ordered In0.5Ga0.5Sb [P3m1], uniaxially strained by +1.5% along [1-100] | GGA-PBE | mean transverse strain: -0.342 %
MnCoPd3Ni3 [P-4m2], uniaxially strained by +2% along [001] | GGA-PBEsol | mean transverse strain: -0.710 %
BaTiNi2Sb2 [R3m], uniaxially strained by +2% along [0001] | GGA-PBEsol | mean transverse strain: -0.532 %
Ge2InSbTe5 [P3m1], uniaxially strained by +1.6% along [1-100] | r2SCAN+rVV10 | mean transverse strain: -0.562 %